At the DFT-PBEsol level, Cd substituting for Al (site 2 of 4) in ScIn3Al4N8 (P3m1) (8.33% Cd) (remark: doubtful) shows a net spin magnetic moment per cell of 0.496 μB and a maximum spin magnetic moment on a single atom of 0.054 μB. At the AM05 level, a neutral C interstitial in FeGe2 (P42/mnm) (24-atom cell) (remark: doubtful: the moment doesn't fit the electron count, so bands are partly filled on this k-mesh) shows a net spin magnetic moment per cell of 0.730 μB and a maximum spin magnetic moment on a single atom of 0.286 μB. At the DFT-HSE06 level, a Mn substitutional on Fe in Fe3Te8 (R-3) (1 in 9) shows a net spin magnetic moment per cell of 14.95 μB and a maximum spin magnetic moment on a single atom of 4.357 μB. According to r2SCAN+D3(BJ), a Sn substitutional on Bi (14-fold site) in Sr8Bi4OF2 (I4/mmm) (1 in 8) (remark: doubtful: the moment doesn't fit the electron count, so bands are partly filled on this k-mesh) has a net spin magnetic moment per cell of 0.546 μB and a maximum spin magnetic moment on a single atom of 0.171 μB. According to r2SCAN+D3(BJ), a Ru substitutional on Tc in alpha-technetium(III) chloride (1 in 6) has a net spin magnetic moment per cell of 1 μB. According to DFT-PBEsol, Au substituting for V in tetragonal LaVO4 (I41/amd) (1 in 6) has a net spin magnetic moment per cell of 2 μB and a maximum spin magnetic moment on a single atom of 0.386 μB. At the DFT-r2SCAN level, Li substituting for V in Ta2VO6 (P42/mnm) (1 in 4) (remark: not the ground state) shows a net spin magnetic moment per cell of 8 μB and a maximum spin magnetic moment on a single atom of 2.070 μB. At the TASK level, a Mo substitutional on Ca in calcium monoaluminate (CaAl2O4) (P21/m) (1 in 4) shows a net spin magnetic moment per cell of 4 μB and a maximum spin magnetic moment on a single atom of 3.292 μB. At the DFT (LDA) level, a Fe substitutional on Co (site 6 of 6) in Ru3IrCo3 (P3m1) (16.7% Fe) (remark: doubtful: the result may owe much to the strain of another method's geometry) shows a net spin magnetic moment per cell of 8.869 μB and a maximum spin magnetic moment on a single atom of 2.228 μB. At the DFT-r2SCAN level, an In substitutional on Zn (site 3 of 4) in Cd4Zn4S7Se (P3m1) (1 in 12) (remark: doubtful: the moment doesn't fit the electron count, so bands are partly filled on this k-mesh) shows a net spin magnetic moment per cell of 0.875 μB and a maximum spin magnetic moment on a single atom of 0.227 μB. According to DFT-r2SCAN, Lu substituting for Nb in InNbO4 (P2/c) (1 in 4) has a net spin magnetic moment per cell of 2 μB and a maximum spin magnetic moment on a single atom of 0.593 μB. At the PBEsol+D3(BJ) level, a Cs substitutional on Ba (8-fold site) in tribarium silicate (Ba3SiO5) (I4/mcm) (1 in 12) (remark: doubtful: the moment doesn't fit the electron count, so bands are partly filled on this k-mesh) shows a net spin magnetic moment per cell of 0.746 μB and a maximum spin magnetic moment on a single atom of 0.322 μB. According to DFT-PBEsol, a neutral vacancy on the Cl sublattice in K2PdF3Cl (Amm2) (28-atom cell) has a net spin magnetic moment per cell of 1 μB and a maximum spin magnetic moment on a single atom of 0.585 μB. According to DFT-r2SCAN, a Bi substitutional on Te in K3TaSeTe3 (R3m) (1 in 12) has a net spin magnetic moment per cell of 1 μB and a maximum spin magnetic moment on a single atom of 0.305 μB. According to r2SCAN+rVV10, Ir substituting for Co (site 1 of 2) in Ca3Co2O6 (R-3c) (1 in 8) has a net spin magnetic moment per cell of 12 μB and a maximum spin magnetic moment on a single atom of 2.876 μB. According to r2SCAN0, an Au substitutional on Mg in MgZn3S4 (I-42m) (1 in 4) (remark: doubtful) has a net spin magnetic moment per cell of 1 μB. According to DFT-PBEsol, a neutral Ge vacancy (6-fold site) in CdZnGeO4 (Cm) (28-atom cell) has a net spin magnetic moment per cell of 4 μB and a maximum spin magnetic moment on a single atom of 0.649 μB. At the r2SCAN+rVV10 level, a neutral Li-on-Os antisite defect in LiOsCl6 (C2/m) (32-atom cell) shows a net spin magnetic moment per cell of 1 μB and a maximum spin magnetic moment on a single atom of 1.730 μB. According to DFT-PBEsol, Fe substituting for Ge in post-perovskite MgGeO3 (Cmcm) (16.7% Fe) has a net spin magnetic moment per cell of 2 μB and a maximum spin magnetic moment on a single atom of 1.590 μB. At the BLYP level, an Ag substitutional on Sn in α-PbO2-type tin(IV) oxide (1 in 8) shows a net spin magnetic moment per cell of 1 μB and a maximum spin magnetic moment on a single atom of 0.307 μB. At the BLYP+U level, a Fe substitutional on Sn in ilmenite zinc tin trioxide (1 in 8) shows a net spin magnetic moment per cell of 3.999 μB and a maximum spin magnetic moment on a single atom of 3.779 μB. At the r2SCAN+D3(BJ) level, Bi substituting for Sr in BaSr2Sc2O6 (I4/mmm) (1 in 6) (remark: doubtful) shows a net spin magnetic moment per cell of 0.125 μB and a maximum spin magnetic moment on a single atom of 0.004 μB. According to DFT-r2SCAN, Br substituting for Fe (site 1 of 2) in FeSi2 (Cmce) (6.25% Br) has a net spin magnetic moment per cell of 1 μB and a maximum spin magnetic moment on a single atom of 0.643 μB. According to N12, a neutral Bi-on-Ag antisite in AgBiSBr2 (Cmcm) (30-atom cell) (remark: doubtful) has a net spin magnetic moment per cell of 0.328 μB and a maximum spin magnetic moment on a single atom of 0.097 μB. According to BLYP, a Rh substitutional on Sn in Ruddlesden-Popper dibarium stannate (I4/mmm) (1 in 5) has a net spin magnetic moment per cell of 1 μB and a maximum spin magnetic moment on a single atom of 0.566 μB. At the MS2 level, an Ag substitutional on Te (6-fold site) in Te4O9 (R-3) (1 in 8) (remark: doubtful: the moment doesn't fit the electron count, so bands are partly filled on this k-mesh) shows a net spin magnetic moment per cell of 0.556 μB and a maximum spin magnetic moment on a single atom of 0.041 μB. According to DFT-PBEsol, a vanadium substitutional on Y in Y3ScO6 (R-3) (1 in 12) has a net spin magnetic moment per cell of 2 μB and a maximum spin magnetic moment on a single atom of 1.595 μB. At the AM05 level, a neutral vacancy on the Br sublattice (site 3 of 3) in Sr4BiBr5 (C2/m) (30-atom cell) (remark: doubtful: a missing or small moment may come from starting with too little spin, or none) shows a net spin magnetic moment per cell of 0.000 μB and a maximum spin magnetic moment on a single atom of 0.000 μB. At the DFT-PBEsol level, a neutral Ni-on-Mo antisite defect in double perovskite Ba2MoNiO6 (40-atom cell) (remark: not the ground state; doubtful: the moment doesn't fit the electron count, so bands are partly filled on this k-mesh) shows a net spin magnetic moment per cell of 8.122 μB and a maximum spin magnetic moment on a single atom of 1.460 μB. At the DFT-r2SCAN level, a neutral vacancy on the Sb sublattice (next to 4 In) in InAl2As2Sb (P3m1) (48-atom cell) (remark: doubtful) shows a net spin magnetic moment per cell of 0.330 μB and a maximum spin magnetic moment on a single atom of 0.021 μB. At the DFT-r2SCAN level, a neutral vacancy on the In sublattice (site 1 of 8) in In8P7Sb (R3m) (48-atom cell) (remark: doubtful: the moment doesn't fit the electron count, so bands are partly filled on this k-mesh) shows a net spin magnetic moment per cell of 2.111 μB and a maximum spin magnetic moment on a single atom of 0.464 μB. At the DD-r2SCANH level, a Ga substitutional on Zn (site 3 of 3) in CdZn5Te6 (R3) (1 in 20) (remark: doubtful) shows a net spin magnetic moment per cell of 1 μB.